First-principles data

| Compound | Symmetry | System | Theory | Remark | Result |
|---|---|---|---|---|---|
| CoAuCuSn3 | P-3m1 | Fe substituting for Cu, 1 in 6 | r2SCAN+rVV10 | doubtful | substitutional energy 0.31 eV |
| hexagonal Zr3GaN2 | P63/mmc | As_N defect, 1 in 12 | HSE06 | - | D(E) averaged from about 0.4 eV below to about 0.4 eV above E_F 0.324 states/eV per atom |
| InGaSe2 | C2/m | - | MACE-MPA-0+D3(BJ) (machine-learned potential) | - | formation enthalpy -0.54 eV/atom |
| cubic ScPtPdIn (110) surface | F-43m | 9.2 Å film | HSE06 | - | calculated band-gap energy 0.00 eV |
| orthorhombic TlSbO4 (100) surface | Cmmm | 13.7 Å film | PBEsol | - | specific surface energy 1.54 J/m2 |
| monoclinic In2Al4P5Sb | Cm | H_i^{×} defect, 36-atom cell | r²SCAN | - | maximum change in position of a host atom 0.470 Å |
| monoclinic ordered W0.25Mo0.75S1.75Te0.25 | Pm | Nb_Mo defect (site 2 of 3), 1 in 12 | rVV10 | - | substitutional energy -0.54 eV |
| beta-MoB2 | - | Br_B defect (site 1 of 2), 1 in 16 | OFR2 | - | D(E) averaged from about 0.4 eV below to about 0.4 eV above E_F 0.288 states/eV per atom |